When HfMoN5Ti2Zr [Cm] is calculated with DFT-PBEsol (remark: doubtful: the cell and its end members may not have kept one structure), the energy of mixing from Hf2ZrTi2N5 and Mo2ZrTi2N5 in the C2/m structure is -3.520 meV/atom.